Calculated properties

one-shot HSE06 on r2SCAN+rVV10 orbitals and geometries predicts that a slab model of the monoclinic HfO₂ (1̄11) surface (P21/c, free-standing, 6 cation layers) (bare, doped with 1 La for Hf and 1 F for O per 44 Å² cell, dopants in the middle layers) (remark: not checked against measurements) has a solution energy (taking up hexagonal La2O3 and HF and giving off monoclinic HfO2 and H2O) of 0.402 eV per La.